DFT results

gaseous BBrI, name: bromoiodoboron | binary-encounter-Bethe (BEB) theory on Hartree-Fock orbitals with an ωB97M-V threshold (remark: not checked against measurements) | kiz (Maxwellian, Te = 2 eV) 5.5e-16 m³/s | kiz (Maxwellian, Te = 3 eV) 3.7e-15 m³/s | kiz (Maxwellian, Te = 5 eV) 2.1e-14 m³/s | kiz (Maxwellian, Te = 10 eV) 9.3e-14 m³/s
gaseous WH5, name: tungsten pentahydride | binary-encounter-Bethe (BEB) theory on Hartree-Fock orbitals with an ωB97M-V threshold (remark: not checked against measurements; Hartree-Fock's electronic state may differ from DFT's) | kiz (Maxwellian, Te = 2 eV) 2.2e-16 m³/s | kiz (Maxwellian, Te = 3 eV) 1.8e-15 m³/s | kiz (Maxwellian, Te = 5 eV) 1.2e-14 m³/s | kiz (Maxwellian, Te = 10 eV) 5.9e-14 m³/s